HfK2TeO6 (Fm-3m) / HSE06 / theoretical band gap 4.4 eV
Er2Ba2O5 (C2/m), (010) in-plane biaxial strain of +0.75% / HSE06 / largest spin moment on one atom 2.961 μB
IrRu5MoW (Amm2) / HSE06 / theoretical band gap 0.0 eV
MoCu2Al (P2/m) / r²SCAN / mean distance from the Mo site to its 12 nearest neighbours 2.680 Å
IrTiSi (P-62m) / PBEsol+DMFT / largest lasting moment of a d shell in the paramagnet 0.140 μB / largest instantaneous moment of a d shell 1.593 μB / mass enhancement of the quasiparticles 1.128
Al5CuRh2 (Pm) / BEEF-vdW / theoretical band gap 0.0 eV
Mg2Cd3Se3S2 (Cm) / SCAN+rVV10 / theoretical band gap 1.8 eV
ordered In0.5Al0.5As0.25Sb0.75 (Pmm2) / vdW-DF2 / formation energy -0.3 eV per atom